Calculations on P on In's site next to P on In's site in zinc-blende InP (F-43m) (charge +2, Cs symmetry) with DFT-r2SCAN (remark: the defect has a further local mode, which wasn't calculated; further local modes may be missing; may depend on the cell's size and k-points) yield an average distance of 4 P neighbors from the defect's P having the shorter nearest-neighbor P distance of 2.261 Å, a mean distance from P to 3 P neighbours (for the defect's P with the longer distance to its nearest P) of 2.275 Å and a net spin magnetic moment of 0 μB.